Computed values

Calculations on NbRhAu (I4mm) with PET-OMat-S (machine-learned potential) (remark: doubtful: the cell is unstable against strain in DFT) yield a K0 of 183 GPa.
With PBEsol, we obtain for HfZrAg10 (I4/mmm) a K0 of 116 GPa.
Calculations on Cu2CoHfSe4 (I-42m) with SevenNet-l3i5 (machine-learned potential) yield a K0 of 49 GPa.
With PET-OMat-S (machine-learned potential), we obtain for NaLi3TiS4 (P-43m) a K0 of 23 GPa.
With LDA, we obtain for BaIr2O6 (P-31m) a K0 of 103 GPa.
With PET-OMat-S (machine-learned potential), we obtain for CaPtGeSi2 (I4mm) a K0 of 92 GPa.
With PBEsol, we obtain for Cd3HgS3Te (Pmm2) a K0 of 55 GPa.
Calculations on SrOs2O6 (P-31m) with SevenNet-l3i5 (machine-learned potential) yield a K0 of 82 GPa.